Calculated properties

- parallel bilayer of MoSi2N4 midway between AbBcBbA BcCaCcB and AbBcBbA CaAbAaC stacking, stacking order: bottom → top, anions: uppercase, applied field: D/ε0 out of plane, positive direction: up, geometry: fixed: DFT-LDA (remark: not checked against measurements) energy relative to AbBcBbA BcCaCcB stacking at -2 V/nm 8.65 meV per unit cell, energy relative to AbBcBbA BcCaCcB stacking at -1 V/nm 9.20 meV per unit cell, energy relative to AbBcBbA BcCaCcB stacking at -0.4 V/nm 9.52 meV per unit cell, energy relative to AbBcBbA BcCaCcB stacking at 0 V/nm 9.74 meV per unit cell, energy relative to AbBcBbA BcCaCcB stacking at 0.4 V/nm 9.95 meV per unit cell, energy relative to AbBcBbA BcCaCcB stacking at 1 V/nm 10.27 meV per unit cell